GW (G0W0 from r2SCAN) gives LiH2PO4 in Pna21 a calculated least direct gap of 9.57 eV, a quasiparticle weight at valence top of 0.82 and a quasiparticle weight at conduction bottom of 0.88.

DFT (r2SCAN) predicts that TiTaGaC in P63mc has an interband ε2 (3 eV) of 17 and an interband ε2 (5 eV) of 15.

DFT (r2SCAN) predicts that NbFe4Cu in F-43m has a plasma frequency of 3.31 eV, a rms Fermi velocity of 2.20 ×10⁵ m/s, a resistivity times mean free path of 12.0 ×10⁻¹⁶ Ω m² and a spin polarisation of current of 6 %.

DFT (r2SCAN) gives PtInGa2 in Cmcm (remark: metallic, and in good metals electrons carry most of the heat) a bulk over shear modulus of 2.56, a longitudinal sound speed of 4.01 km/s, a transverse sound speed of 2.03 km/s, a mean sound speed of 2.28 km/s, a Debye temperature of 259 K and a minimum lattice thermal conductivity of 0.65 W/(m K).

r2SCAN+rVV10 predicts that Ta2MoSe4S2 in P3m1 has a net magnetic moment of 0.18 μB per atom.

DFT (r2SCAN) predicts that Li2PaWO6 in P-1 has a states at Fermi level with spin-orbit coupling of 0.06 per eV per atom.

r2SCAN+rVV10 predicts that rhombohedral ZnIn2S4 in R3m has an electron density of states mass of 0.17 m_e, an effective density of conduction states at 300 K of 1.8e+18 per cm³, a distance to the next conduction band of 1.41 eV, a hole mass of 0.81 m_e, a hole density of states mass of 2.4 m_e and an effective density of valence states at 300 K of 9.3e+19 per cm³.

DFT (r2SCAN) predicts that Pd5Cu5Au2 in C2/m has a nearest neighbours (Pd–Cu) of 2.62 Å and a nearest neighbours (Cu–Au) of 2.66 Å.

DFT (r2SCAN) predicts that TaPd2Cu in Pmmn has a bulk modulus of 216 GPa.

DFT (r2SCAN) predicts that Ni2GaAl4 in R-3m has a quadrupole coupling size (Ga) of 64.2 MHz and a highest NQR line (Ga) of 32.1 MHz.

DFT (r2SCAN) gives Rb2CaSi4O10 in P-1 a mean Bader charge (Rb) of 0.89 e, a mean Bader charge (Ca) of 1.63 e, a mean Bader charge (Si) of 3.33 e and a mean Bader charge (O) of -1.67 e.

DFT (r2SCAN) predicts that Ba2InSbO6 in Fm-3m has a mean Bader charge (Ba) of 1.59 e, a mean Bader charge (In) of 2.03 e, a mean Bader charge (Sb) of 3.06 e and a mean Bader charge (O) of -1.38 e.